First-principles data

Calculations on gaseous Sr(C5Me5)2 (name: bis(pentamethylcyclopentadienyl)strontium) with ωB97X-D3(BJ) yield a Sr-C distance (center to ligand) of 2.733 Å and a C5Me5-Sr-C5Me5 angle of 150 degrees.